{"formula": "Sn4SbP2(10-11)", "sg": "R-3m", "case": "t_film = 3.5 Å", "xc": "DFT (PBEsol)", "mean distance to the nearest neighbour [Å]": 2.595, "distance between the film's outermost nuclei [Å]": 3.568, "shortest distance between two atoms [Å]": 2.532}
{"formula": "GeO2(100)", "sg": "Pnma", "case": "t_film = 9.7 Å", "xc": "hybrid DFT (HSE06)", "mean distance to the nearest neighbour [Å]": 1.773, "distance between the film's outermost nuclei [Å]": 6.279, "shortest distance between two atoms [Å]": 1.710}
{"formula": "Pb2AlHf5", "case": "film, in (101) orientation,, roughly 7 Å in thickness, outermost Pb sites occupied by Bi", "xc": "DFT (PBEsol)", "mean distance to the nearest neighbour [Å]": 2.858, "height between the outermost atoms [Å]": 6.181, "distance from a replaced site to the nearest atom of the rest of the film [Å]": 2.970}
{"formula": "Ni2GaS3", "sg": "Cc", "case": "(010) surface, 16.2 Å film", "xc": "DFT (r2SCAN)", "mean distance to the nearest neighbour [Å]": 2.199, "distance between the film's outermost nuclei [Å]": 14.90, "shortest distance between two atoms [Å]": 2.143}
{"formula": "PtNp(010)", "sg": "Cmcm", "case": "t_film = 10.3 Å", "xc": "DFT (PBEsol)", "mean distance to the nearest neighbour [Å]": 2.854, "distance between the film's outermost nuclei [Å]": 7.967, "shortest distance between two atoms [Å]": 2.808}
{"formula": "Bi3SeS3", "sg": "P21/m", "case": "(010) surface, 9.6 Å film", "xc": "DFT (PBEsol)", "mean distance to the nearest neighbour [Å]": 2.633, "distance between the film's outermost nuclei [Å]": 7.955, "shortest distance between two atoms [Å]": 2.499}
{"formula": "RhTiGe(10-10)", "sg": "P63/mmc", "case": "t_film = 11.2 Å", "xc": "DFT (r2SCAN)", "mean distance to the nearest neighbour [Å]": 2.525, "distance between the film's outermost nuclei [Å]": 10.03, "shortest distance between two atoms [Å]": 2.384}
{"formula": "Hg3SnSe4(100)", "sg": "I-42m", "case": "t_film = 9.4 Å", "xc": "DFT (r2SCAN)", "mean distance to the nearest neighbour [Å]": 2.552, "distance between the film's outermost nuclei [Å]": 9.181, "shortest distance between two atoms [Å]": 2.459}
{"formula": "W4Ti3(100)", "sg": "Fmm2", "case": "t_film = 7.9 Å", "xc": "DFT (r2SCAN)", "mean distance to the nearest neighbour [Å]": 2.608, "distance between the film's outermost nuclei [Å]": 6.365, "shortest distance between two atoms [Å]": 2.479}
{"formula": "CoLaSr(001)", "sg": "Cmcm", "case": "t_film = 5.9 Å", "xc": "DFT (r2SCAN)", "mean distance to the nearest neighbour [Å]": 2.665, "distance between the film's outermost nuclei [Å]": 7.057, "shortest distance between two atoms [Å]": 2.292}
{"formula": "InSb3S2Te4", "sg": "P1", "case": "nanosheet, 2-layer stack", "xc": "rVV10", "mean distance to the nearest neighbour [Å]": 2.750, "height between the outermost atoms [Å]": 17.59, "mean spacing of the layers [Å]": 10.03}
{"formula": "AgSr2O2Br(11-20)", "sg": "R-3m", "case": "t_film = 8.0 Å", "xc": "hybrid DFT (HSE06)", "mean distance to the nearest neighbour [Å]": 2.300, "distance between the film's outermost nuclei [Å]": 6.513, "shortest distance between two atoms [Å]": 2.013}